Computed values

Compound & Symmetry & Case & Method & Result \\
\hline
LiLaAg$_2$P$_2$ & - & (10-10) film, about 15 Å thick, orientation given in the ordered crystal's axes, with gold in place of the outermost silver & AM05 & ionization potential 3.33 eV \\
Ca$_4$IrO$_6$ & No. 167 & Mg$_{\mathrm{Ca}}$ defect (6-fold site), 1 out of 16 & TASK & net spin moment of the cell 4 μB; largest spin moment on one atom 0.633 μB \\